Computed values

* cubic TaAgPtRu [F4̄3m]: PBEsol (remark: doubtful) electronic density of states near the Fermi level (within about 0.2 eV) 0.200 states/eV per atom